Simulation summary

Q: What does DFT (LDA) give for InGa4P5 (space group R3m)?
A: The orientationally averaged effective hole mass (harmonic average) is 0.209 mₑ.

Q: What does MACE-MPA-0 (machine-learned potential) give for the neutral W vacancy (VW) (6-fold site) in Ta$_{2}$WAlC$_{2}$ (space group P3m1) (relative to the pure elements, supercell of 48 atoms)?
A: The ΔE$_{f}$ is 1.77 eV.

Task: estimate the optB88-vdW result for Cs4Pb2Cl4I3Br (space group Amm2).
Answer: orientationally averaged effective hole mass (harmonic average) 0.490 mₑ and ΔH$_{mix}$ relative to Cs$_{2}$PbCl$_{2}$Br$_{2}$ (I4/mmm) and Cs$_{2}$PbCl$_{2}$I$_{2}$ (I4/mmm) 2.586 meV atom⁻¹

Q: What does DFT-PBEsol give for a (010)-oriented Y$_{2}$Rh$_{2}$Zn surface (space group Immm) (5.8 Å thin film) (remark: doubtful)?
A: The average DOS within approximately ±0.2 eV of the Fermi level is 0.521 states/eV per atom.

Q: What does rev-vdW-DF2 give for a (001)-oriented TiPdAu$_{2}$ surface (space group Pmmn) (9.9 Å thin film)?
A: The work function φ is 5.00 eV.

Task: estimate the r2SCAN+rVV10 result for the neutral S vacancy (VS) (site 4 of 5) in Ti$_{2}$Mo$_{2}$S$_{5}$Te$_{3}$ (space group P3m1) (relative to the pure elements, supercell of 36 atoms).
Answer: ΔE$_{f}$ 3.43 eV

Q: What does DFT-r2SCAN give for In$_{4}$Ga$_{3}$AlSe$_{8}$ (space group P$\bar{4}$2m)?
A: The average DOS within approximately ±0.4 eV of the Fermi level is 0.118 states/eV per atom.

Q: What does DFT-HSE06 give for a film with its surfaces parallel to the (001) planes of AgBS$_{2}$ (around 9 Å in thickness, indices relative to the ordered structure's axes, outermost S exchanged for Te)?
A: The EA is 3.82 eV.

Task: estimate the DFT-PBEsol result for Rb$_{5}$TlCl$_{2}$Br$_{4}$ (space group Cm) (remark: doubtful).
Answer: orientationally averaged effective hole mass (harmonic average) 6.562 mₑ

Task: estimate the DFT-HSE06 result for CaY$_{2}$O$_{2}$ (space group I4/mmm) (remark: doubtful: it includes the strain energy of another functional's geometry).
Answer: heat of formation -2.44 eV/atom

Q: What does DFT-PBEsol give for GdOCl (space group P4/nmm)?
A: The calculated largest gap near E$_{F}$ is 3.045 eV and the calculated E$_{LUMO}$ − E$_{HOMO}$ is 3.045 eV.

Task: estimate the r2SCAN+rVV10 result for a neutral S antisite on the W site (SW) in WMoS$_{2}$Te$_{2}$ (space group P$\bar{3}$m1) (relative to the pure elements, supercell of 48 atoms).
Answer: ΔE$_{f}$ 5.79 eV

Q: What does DFT-r2SCAN give for a neutral Sr vacancy (site 1 of 2) in Sr2H2BrI (space group P4mm) (24-atom cell, from the pure elements)?
A: The ΔE$_{f}$ is 8.26 eV.

Q: What does DFT-r2SCAN give for a substitutional Bi impurity at the vanadium site (Bi$_{\mathrm{V}}$) in SrVO$_{3}$ (space group P2$_{1}$/m) (1-in-6 replacement)?
A: The total spin moment per cell is 4 Bohr magnetons and the highest spin magnetic moment among all atomic sites is 0.763 Bohr magnetons.

Q: What does PET-OMAD-S (machine-learned potential) give for Sc3SeTeS (space group C2/c)?
A: The Hill-averaged shear modulus G$_{H}$ is 44.67 GPa, the isotropic Young's modulus in the Voigt–Reuss–Hill (VRH) scheme is 114.0 GPa, the highest Γ-point phonon frequency of the simulation cell is 361.4 cm^-1, the ΔH$_{mix}$ relative to Sc$_{3}$SeS$_{2}$ (Immm) and Sc$_{3}$SeTe$_{2}$ (Immm) is 23.90 meV atom⁻¹, the isotropic Poisson ratio (VRH) is 0.276 and the longitudinal acoustic velocity (polycrystalline average) is 5.319 km s⁻¹.

Task: estimate the DFT-r2SCAN result for a (010)-oriented Hg$_{2}$ZnS$_{3}$ surface (space group Cmc2$_{1}$) (3.5 Å thin film).
Answer: IP 5.75 eV

Task: estimate the SCAN+rVV10 result for a substitutional Se impurity at the Cl site (SeCl) in Rb$_{2}$TiCl$_{4}$Br$_{2}$ (space group I4/mmm) (1-in-16 replacement).
Answer: total spin moment per cell 1 Bohr magnetons and highest spin magnetic moment among all atomic sites 0.506 Bohr magnetons

Task: estimate the PBEsol+DMFT result for the neutral Cl vacancy (VCl) in cubic perovskite TlMnCl$_{3}$ (simulation box of 30 atoms).
Answer: maximum PM-phase persistent d-shell moment 4.850 Bohr magnetons and max. d-shell μ$_{inst}$ 4.865 Bohr magnetons

Task: estimate the DFT-PBEsol result for Cd$_{2}$Zn$_{2}$Se$_{3}$Te (space group R3m).
Answer: electron effective mass m* 0.06 mₑ

Q: What does PBEsol+DMFT give for Sb substituting for Se (5-fold site) in MnSe (space group Amm2) (1 in 12)?
A: The maximum PM-phase persistent d-shell moment is 4.773 Bohr magnetons and the max. d-shell μ$_{inst}$ is 4.797 Bohr magnetons.

Q: What does DFT-r2SCAN give for a neutral Hf vacancy in HfIrRh2 (space group P4/mmm) (32-atom cell)?
A: The average outward breathing displacement of the defect's nearest neighbours is -0.073 Å and the maximum host-atom displacement Δr$_{max}$ is 0.093 Å.

Task: estimate the DFT-r2SCAN result for a (11$\bar{2}$0)-oriented Ba$_{2}$PtPdGa$_{6}$ surface (space group R$\bar{3}$m) (9.8 Å thin film).
Answer: calculated E$_{gap}$ 0.00 eV

Q: What does DFT-HSE06 give for a (110)-oriented AgTeSe$_{4}$ surface (space group P2/c) (7.9 Å thin film)?
A: The work function φ is 5.24 eV.

Q: What does DFT-HSE06 give for the (100) surface of In2Ga2AlN5 (space group C2) (11.1 Å film)?
A: The calculated direct band gap is 1.419 eV.